Computed values

LDA+SOC gives the Ag_Pt defect (next to 2 Au and 10 Pt) in AuPt3 (Cmmm, orthorhombic) (16.7% Ag doping) a mean density of states in a window of roughly ±0.4 eV centred on E_F of 0.823 states/eV per atom.
WC gives Zn2Ag (P6_3/mmc, hexagonal) (remark: doubtful) a mean density of states in a window of roughly ±0.4 eV centred on E_F of 0.208 states/eV per atom.
r²SCAN predicts that Fe2BaS3 (Cmcm, orthorhombic) (remark: doubtful) has a mean density of states in a window of roughly ±0.4 eV centred on E_F of 0.506 states/eV per atom.
r²SCAN gives Si5C3Ge2 (Cm, monoclinic) a mean density of states in a window of roughly ±0.4 eV centred on E_F of 0.143 states/eV per atom.
PBEsol predicts that the neutral Ni_As defect in cubic NiAs2 (24-atom host supercell) has a mean density of states in a window of roughly ±0.4 eV centred on E_F of 0.410 states/eV per atom.
optB88-vdW predicts that ThCr2Si2-type Rh2BaAs2 (I4/mmm, tetragonal) has a mean density of states in a window of roughly ±0.4 eV centred on E_F of 0.611 states/eV per atom.
LDA gives the Mo_Ta defect in TaZrC2 (P4/mmm, tetragonal) (-1.6% biaxial strain in the (001) plane, 1/8 doping) a mean density of states in a window of roughly ±0.4 eV centred on E_F of 0.268 states/eV per atom.
revTPSS gives PdSe2 (Pa-3, cubic) a mean density of states in a window of roughly ±0.4 eV centred on E_F of 0.571 states/eV per atom.
RPBE gives the Hf_La defect (5-fold site) in BiLa2 (I4/mmm, tetragonal) (substitution level 1/20) a mean density of states in a window of roughly ±0.4 eV centred on E_F of 1.163 states/eV per atom.
PBE predicts that the neutral Cd_i defect in Cd2SSe (R-3m, rhombohedral) (28-atom host supercell) has a mean density of states in a window of roughly ±0.4 eV centred on E_F of 0.110 states/eV per atom.
PBEsol gives a neutral Sr vacancy in SrSnP (P4/nmm) (24-atom cell) (remark: doubtful: the average over energy may be far from the value at the Fermi level itself, and can even change the other way) a mean density of states in a window of roughly ±0.4 eV centred on E_F of 0.323 states/eV per atom.
r²SCAN predicts that NiHf6Sb2 (P31m, trigonal) has a mean density of states in a window of roughly ±0.4 eV centred on E_F of 0.562 states/eV per atom.
PBE predicts that the neutral V_Ge defect (next to 4 Ge) in SnGe3 (P3m1, trigonal) (36-atom host supercell) has a mean density of states in a window of roughly ±0.4 eV centred on E_F of 0.184 states/eV per atom.
PBEsol predicts that the Fe_Ni defect in Al4ZnNi (I422, tetragonal) (substitution level 1/4) has a mean density of states in a window of roughly ±0.4 eV centred on E_F of 0.403 states/eV per atom.
PBEsol predicts that the Ga_Al defect (next to 6 Al, 6 Ni and 1 Pt) in Al4Ni3Pt (R3, rhombohedral) (25% Ga doping) has a mean density of states in a window of roughly ±0.4 eV centred on E_F of 0.267 states/eV per atom.
r²SCAN predicts that the neutral V_B defect (site 1 of 2) in β-MoB2 (R-3m, rhombohedral) (24-atom host supercell) has a mean density of states in a window of roughly ±0.4 eV centred on E_F of 0.336 states/eV per atom.
LDA predicts that TaSe2 (P63/mmc) (remark: doubtful) has a mean density of states in a window of roughly ±0.4 eV centred on E_F of 0.650 states/eV per atom.
r²SCAN+SOC predicts that Ta2Ti3Si3 (Ama2, orthorhombic) has a mean density of states in a window of roughly ±0.4 eV centred on E_F of 0.702 states/eV per atom.
PBEsol predicts that the neutral Li_i defect in Si2CGe (P-4m2, tetragonal) (32-atom host supercell) has a mean density of states in a window of roughly ±0.4 eV centred on E_F of 0.194 states/eV per atom.
LDA predicts that body-centered cubic Ti has a mean density of states in a window of roughly ±0.4 eV centred on E_F of 2.061 states/eV per atom.
r²SCAN+rVV10 gives ReMoS3Se (Pm, monoclinic) a mean density of states in a window of roughly ±0.4 eV centred on E_F of 0.412 states/eV per atom.
AM05 predicts that the neutral Si_Mg defect in Zn2Mg2BaSi3 (P-4m2, tetragonal) (32-atom host supercell) has a mean density of states in a window of roughly ±0.4 eV centred on E_F of 0.216 states/eV per atom.
LAK predicts that the neutral O_i defect in MgSi2 (R-3m, rhombohedral) (48-atom host supercell) has a mean density of states in a window of roughly ±0.4 eV centred on E_F of 0.172 states/eV per atom.
optB88-vdW predicts that a neutral S vacancy in NbWS2Se2 (P-6m2) (24-atom cell) has a mean density of states in a window of roughly ±0.4 eV centred on E_F of 0.491 states/eV per atom.